DFT results

dhcp Al, under biaxial strain of +0.75% in the (0001) plane / PET-MAD-S 1.6 (machine-learned potential) / lowest zone-centre optic mode frequency (negative when imaginary) 90.78 1/cm
AgBr3ClFe [P1] / revM11 / magnetic moment 0.0 Bohr magnetons per atom
ZrCoGe [P63/mmc] / PBEsol+DMFT / computed energy gap 0.0 eV
Ca2O6ScTa [Fm-3m] / BEEF-vdW (remark: without LO-TO splitting) / top zone-centre optical mode 877 1/cm
Ba3CaRh2O8 [P-3m1] / HSE / magnetic moment 0.1 Bohr magnetons per atom
Au2Sb2Sn [R-3m], under biaxial strain of +1.5% in the (0001) plane / r²SCAN / cell parameter a 4.207 Å / c 23.76 Å / mass density 10.34 g/cm3 / mean nearest-neighbour (NN) spacing 2.858 Å / distance from antimony to the closest atom in its first coordination shell 2.864 Å / maximum distance from Sb to its first-shell neighbors 3.076 Å
C12H24N2Te2 [P-1] / rVV10 / polycrystalline shear modulus in the Voigt-Reuss-Hill approximation 3.84 GPa / VRH-averaged elastic modulus E 10.32 GPa / Poisson's ratio (Voigt–Reuss–Hill average) 0.344
Cr6IrRh [Pm-3], under biaxial strain of +2% in the (001) plane / r²SCAN / atomic volume 12 Å³/atom